LDA predicts that Sc5Pt4Zn (P4/mmm) has a density of states within about 0.2 eV of the Fermi level of 0.638 states/eV per atom.
rVV10 gives C7H7ClN2S (P-1) (at 2 GPa) a theoretical smallest direct gap of 3.099 eV.
HISS+SOC gives SnNiAuAg (P3m1) a theoretical band gap of 0.0 eV.
MACE-MPA-0 (machine-learned potential) predicts that Sn<sub>2</sub>Ag<sub>6</sub>Ca (P4/mmm) has a shear modulus (Hill average) of 12.08 GPa, a Young's modulus (Hill average) of 33.88 GPa, an elastic constant C11 of 84.74 GPa, an elastic constant C12 of 26.44 GPa, an elastic constant C13 of 60.01 GPa and an elastic constant C33 of 81.51 GPa.
rVV10 gives C3H4I2O2 (P21/c) (at 1.5 GPa) a hole mass (harmonic mean over directions) of 1.578 m_e.
PBEsol gives InNbO<sub>4</sub> (indium orthoniobate) (Cc) a formation energy of -2.2 eV/atom.
HSE06 gives Zn<sub>5</sub>CdSe<sub>2</sub>Te<sub>4</sub> (P3m1) a formation energy of -0.6 eV/atom.
HSE06 predicts that SnSc<sub>2</sub>N (P6<sub>3</sub>/mmc) has a theoretical band gap of 0.0 eV.
HSE06 predicts that Ti2Mo5 (C2/m) has a formation energy of -0.1 eV/atom.
PBEsol gives Lu<sub>3</sub>O (R-3c) a density of states within about 0.2 eV of the Fermi level of 0.884 states/eV per atom.
PBEsol gives Sn<sub>3</sub>BaS<sub>4</sub> (Cmmm) a shear modulus (Hill average) of 25.99 GPa, a Young's modulus (Hill average) of 67.70 GPa, a Poisson's ratio (Hill average) of 0.302, a longitudinal speed of sound in a polycrystal of 4.285 km/s, a transverse speed of sound in a polycrystal of 2.281 km/s and an elastic Debye temperature of 256.7 K.
MACE-MPA-0 (machine-learned potential) gives ordered Sn<sub>2.5</sub>Ge<sub>0.5</sub>C<sub>2</sub> (Cm) a formation energy of 0.7 eV/atom.
HSE06 predicts that HfBa<sub>2</sub>OS<sub>3</sub> (Immm) (+0.5% biaxial strain in the (001) plane) has a longest distance from O to its first shell of neighbours of 2.068 Å and a strain normal to the (001) plane of -0.272 %.
r2SCAN+D4 predicts that AsO2 (Pmna) (at 3 GPa) has a density of states within about 0.4 eV of the Fermi level of 0.019 states/eV per atom.
OFR2 gives Ga<sub>3</sub>AlAg<sub>4</sub>Te<sub>8</sub> (C2) a hole mass (harmonic mean over directions) of 0.176 m_e.
PBEsol gives Zn<sub>4</sub>S<sub>2</sub>SeTe (Pm) (-1.6% biaxial strain in the (001) plane) an electron effective mass of 0.15 m_e.